Calculated properties

formula  symmetry  theory  formation enthalpy [eV/atom]
Rb4ICl7  Amm2  HSE  -1.3
InBiS3  Pnma  PET-MAD-S 1.6 (machine-learned potential)  -0.6